tetragonal ErLiO$_{2}$ / r²SCAN / enthalpy of formation -3.22 eV per atom
ULu$_{2}$Ba$_{2}$RaO$_{9}$ in P6$_{3}$/mmc, #194 / r²SCAN / enthalpy of formation -3.43 eV per atom
TaTiN$_{2}$ in I4$_{1}$/amd, #141 / r²SCAN / enthalpy of formation -1.50 eV per atom
MoVKF$_{6}$ in F$\bar{4}$3m, #216 / HSE / enthalpy of formation -2.89 eV per atom
In$_{3}$Zr$_{5}$B in P6$_{3}$/mcm, #193 / GGA-PBEsol / enthalpy of formation -0.47 eV per atom
PdAgCd2 in P4/mmm / r²SCAN / enthalpy of formation -0.26 eV per atom
Os$_{2}$Ca in P6$_{3}$/mmc, #194 / r²SCAN / enthalpy of formation 0.07 eV per atom
Mn$_{2}$NiRbO$_{6}$ in Cm, #8 / r²SCAN / enthalpy of formation -1.84 eV per atom
Nb3Os5Si4 in Pm / GGA-PBE / enthalpy of formation -0.45 eV per atom
MoLiF$_{4}$ in Cmmm, #65 / HSE / enthalpy of formation -2.70 eV per atom
Rb2ScBr3Cl2 in Fmm2 / GGA-PBE / enthalpy of formation -1.90 eV per atom
SnCa$_{2}$SrS$_{4}$ in P4/mmm, #123 / r²SCAN / enthalpy of formation -1.93 eV per atom
YTh2B6 in P6/mmm / r²SCAN / enthalpy of formation -0.53 eV per atom
MnPO$_{4}$ in C222$_{1}$, #20 / r2SCAN+rVV10 / enthalpy of formation -2.23 eV per atom
Mn$_{3}$Rb$_{4}$Cl$_{12}$ in Cmmm, #65 / GGA-PBE / enthalpy of formation -1.50 eV per atom
CdRbAs in P4/nmm, #129 / HSEsol / enthalpy of formation -0.48 eV per atom
In$_{2}$Ni$_{3}$ in Pmma, #51 / r²SCAN / enthalpy of formation -0.11 eV per atom
Fe$_{3}$O$_{2}$F$_{5}$ in C2, #5 / r2SCAN+U / enthalpy of formation -2.30 eV per atom
MgCs$_{2}$Br$_{4}$ in P2$_{1}$/m, #11 / r²SCAN / enthalpy of formation -1.93 eV per atom
ThLiNSe in R$\bar{3}$m, #166 / r2SCANh / enthalpy of formation -1.95 eV per atom
pyrochlore Nb$_{2}$Hg$_{2}$O$_{7}$ / r²SCAN / enthalpy of formation -2.00 eV per atom
NbBr$_{2}$Cl$_{3}$ in P6$_{3}$/mmc, #194 / optB86b-vdW / enthalpy of formation -1.18 eV per atom
BeF$_{2}$ in P6$_{1}$, #169 / r²SCAN / enthalpy of formation -3.49 eV per atom [measured: BeF2 (phase not stated): formation enthalpy = -1026.8 kJ/mol (298 K)]
BaHAt in Pnma, #62 / r2SCAN+rVV10 / enthalpy of formation -1.27 eV per atom
LuN$_{2}$O$_{4}$Cl in Pmc2$_{1}$, #26, spin polarisation off / r²SCAN / enthalpy of formation -1.18 eV per atom
CuAlCl4 in P-42c / r²SCAN / enthalpy of formation -1.40 eV per atom
Nb4VS8 in P63/mmc / GGA-PBEsol / enthalpy of formation -1.27 eV per atom
PaN$_{2}$ in C2/m, #12 / r²SCAN / enthalpy of formation -1.63 eV per atom
HAsO$_{3}$ in P4$_{2}$nm, #102 / r2SCAN+rVV10 / enthalpy of formation -1.13 eV per atom
Y$_{2}$O$_{3}$H$_{3}$F$_{3}$ in P$\bar{6}$, #174 / r2SCAN+rVV10 / enthalpy of formation -3.03 eV per atom
GdSi$_{2}$ in Fd$\bar{3}$m, #227 / r²SCAN / enthalpy of formation -0.31 eV per atom
VCr$_{2}$F$_{6}$ in C2, #5 / r2SCAN+U / enthalpy of formation -2.74 eV per atom